We ran DFT-r2SCAN on Fe3NiSi4 (iron nickel silicide) (R3) (spin polarization neglected) and found that its ρ is 6.55 g cm⁻³, its cohesive energy of the solid is 4.96 eV/atom and its DOS at the Fermi level is 1.048 per eV per atom.
We ran DFT-r2SCAN on BaN2Si (I-42d) and found that its ρ is 5.56 g cm⁻³, its decomposition energy ΔEd (compound minus competing phases) is 111 meV per atom and its cohesive energy of the solid is 5.33 eV/atom.
We ran r2SCAN+rVV10 on RbAuS (Cmcm) and found that its ρ is 6.04 g cm⁻³, its decomposition energy ΔEd (compound minus competing phases) is -29 meV per atom and its cohesive energy of the solid is 3.43 eV/atom.
We ran DFT-r2SCAN on Lu3GaC (lutetium gallium carbide) (Pm-3m) and found that its ρ is 9.78 g cm⁻³, its decomposition energy ΔEd (compound minus competing phases) is -80 meV per atom, its cohesive energy of the solid is 5.33 eV/atom and its DOS at the Fermi level is 0.07 per eV per atom.
When the Th-Co-Zn compound ThCo2Zn2 (I4/mmm) is calculated with DFT-r2SCAN, the ρ is 9.58 g cm⁻³, the decomposition energy ΔEd (compound minus competing phases) is 83 meV per atom, the cohesive energy of the solid is 3.80 eV/atom and the DOS at the Fermi level is 0.57 per eV per atom.
We ran DFT-r2SCAN on CCd2NNi6 (P4/mmm) and found that its ρ is 8.98 g cm⁻³, its decomposition energy ΔEd (compound minus competing phases) is 6 meV per atom, its cohesive energy of the solid is 4.29 eV/atom and its DOS at the Fermi level is 0.53 per eV per atom.
When the Rh-Tl-Ga compound Rh2TlGa (P63/mmc) is calculated with DFT-r2SCAN, the ρ is 11.79 g cm⁻³, the cohesive energy of the solid is 4.16 eV/atom and the DOS at the Fermi level is 0.50 per eV per atom.
When CsNbCl6 (cesium niobium chloride) (F-43m) is calculated with DFT-r2SCAN, the ρ is 2.62 g cm⁻³, the decomposition energy ΔEd (compound minus competing phases) is 13 meV per atom and the cohesive energy of the solid is 3.64 eV/atom.
We ran r2SCAN+U on FeV3O9 (iron vanadium oxide) (C2/c) and found that its ρ is 2.94 g cm⁻³ and its decomposition energy ΔEd (compound minus competing phases) is 12 meV per atom.
When Cs8Cu7Br16 (cesium copper bromide) (Immm) is calculated with DFT-r2SCAN, the ρ is 3.82 g cm⁻³, the decomposition energy ΔEd (compound minus competing phases) is 37 meV per atom and the cohesive energy of the solid is 2.97 eV/atom.
When KCoMnF7 (C2/c) is calculated with r2SCAN+U, the ρ is 3.24 g cm⁻³ and the decomposition energy ΔEd (compound minus competing phases) is 46 meV per atom.
When the Mn-Ir-Sn compound MnIrSn (P4/nmm) is calculated with DFT-r2SCAN, the ρ is 11.04 g cm⁻³, the cohesive energy of the solid is 4.81 eV/atom and the DOS at the Fermi level is 0.283 per eV per atom.
We ran DFT-r2SCAN on the Nb-Ir-Be-Ga compound Nb2Ir2BeGa2 (P-4m2) and found that its ρ is 10.87 g cm⁻³ and its cohesive energy of the solid is 5.76 eV/atom.
We ran r2SCAN+rVV10 on AuCl (gold chloride) (I41/amd) and found that its ρ is 7.95 g cm⁻³, its decomposition energy ΔEd (compound minus competing phases) is 10 meV per atom and its cohesive energy of the solid is 2.87 eV/atom. As measured, it has a density of 7.57 g/cm³ and a cohesive energy of 129.2 kcal/mol, or 2.801 eV per atom (298 K).
We ran DFT-r2SCAN on KAuS2 (potassium gold sulfide) (Cmcm) and found that its ρ is 4.00 g cm⁻³, its decomposition energy ΔEd (compound minus competing phases) is 41 meV per atom and its cohesive energy of the solid is 3.21 eV/atom.
When CsAuUTe3 (Cmcm) is calculated with DFT-PBE, the ρ is 7.14 g cm⁻³, the decomposition energy ΔEd (compound minus competing phases) is -44 meV per atom, the cohesive energy of the solid is 3.62 eV/atom and the DOS at the Fermi level is 0.54 per eV per atom.
When Ce3Ni13B2 (cerium nickel boride) (P6/mmm) is calculated with DFT-r2SCAN, the ρ is 8.75 g cm⁻³, the decomposition energy ΔEd (compound minus competing phases) is 4 meV per atom, the cohesive energy of the solid is 5.09 eV/atom and the DOS at the Fermi level is 0.88 per eV per atom.
When Bi2Br3O4Tl3 (P4/mmm) is calculated with r2SCAN+rVV10, the ρ is 8.57 g cm⁻³, the decomposition energy ΔEd (compound minus competing phases) is 0 meV per atom and the cohesive energy of the solid is 3.45 eV/atom.
We ran r2SCAN+rVV10 on CsBaAs2P5 (P21/m) (no spin) and found that its ρ is 3.34 g cm⁻³ and its cohesive energy of the solid is 3.53 eV/atom.
We ran DFT-PBE on La2Te3 (lanthanum telluride) (R-3m) and found that its ρ is 5.15 g cm⁻³, its decomposition energy ΔEd (compound minus competing phases) is 118 meV per atom and its cohesive energy of the solid is 4.64 eV/atom. In the lab, La2Te3 (I-43d) shows a cohesive energy of 4.76 eV per atom (heats of formation). In the lab, La2Te3 (Th3P4-defect structure, I-43d) shows a density of 6.6 g/cm³.
We ran DFT-r2SCAN on α-FeO4S and found that its ρ is 3.65 g cm⁻³ and its cohesive energy of the solid is 4.63 eV/atom. In experiments on it, the density is 3.65 g/cm³ (α, CrVO4 type, powder, X-ray density).
We ran r2SCAN+U on Mg4Co2GeO8 (I4/mmm) and found that its ρ is 4.60 g cm⁻³ and its decomposition energy ΔEd (compound minus competing phases) is 8 meV per atom.
We ran r2SCAN+rVV10 on Rb2PbCuBr6 (rubidium lead copper bromide) (C2/c) and found that its ρ is 4.52 g cm⁻³, its decomposition energy ΔEd (compound minus competing phases) is 63 meV per atom and its cohesive energy of the solid is 2.98 eV/atom.
When TiBeGe (titanium beryllium germanide) (I4/mmm) is calculated with DFT-r2SCAN, the ρ is 5.33 g cm⁻³, the cohesive energy of the solid is 4.55 eV/atom and the DOS at the Fermi level is 0.40 per eV per atom.